First-principles data

crystal; system; theory; remark; result
pristine tantalum (110) substrate; "surface Ta atom (bonded to 10 Ta, and to C and O of the adsorbate; level with the adsorbate-free surface's top heavy atom; one of 4 alike) beside the adsorbed product of the step Ru(dmbd)(CO)3 → Ru(dmbd)(CO)2* + CO* (dmbd = 2,3-dimethylbutadiene), at a coverage of 0.81/nm²"; r²SCAN on r²SCAN+rVV10 geometries; the product may have lower forms; "Bader charge of Ta (ground state) 0.34 e; Bader charge of Ta (with the core hole, counting its charge) -0.36 e; range of the initial-state Ta 4f7/2 shifts over the like atoms (highest less lowest) 0.07 eV"
TaN(100) (cubic, clean, distorted); "surface Ta atom (bonded to 5 N, and to Sn of the adsorbate; 0.7 Å below the adsorbate-free surface's top heavy atom) beside reacted Sn(NMe2)4 (split into C6H18N3Sn (on Ta) and C2H6N (on Ta)), at a coverage of 0.65/nm²"; r²SCAN on r²SCAN+rVV10 geometries; "the thin slab distorts; the surface is metastable, as it has a lower form; other products may be lower"; "Bader charge of Ta (ground state) 1.74 e; Bader charge of Ta (with the core hole, counting its charge) 1.23 e"